With HISS, we obtain for the (100) surface of Fe4CoPt3 (space group I4/mmm) (3.8 Å film) a calculated band gap of 0.00 eV.
With EAM (force field), we obtain for the Au-Ag compound AuAg5 (space group P4/mmm, tetragonal) a volume of 17.0 Å³ per atom.
Calculations on Cl on the S site (site 3 of 3) in Zn5S3Te2 (space group R3m, rhombohedral) (1/12 substitution) with DFT-LDA (remark: doubtful: it includes the strain energy of another functional's geometry) yield a substitution energy of 1.21 eV.
Calculations on the (010) surface plane of nickel aluminum phosphide (Ni2AlP) (space group P2_1/c, monoclinic) (slab thickness = 10.9 Å) with r2SCAN+rVV10 yield a density of states within about 0.2 eV of the Fermi level of 0.403 states/eV per atom.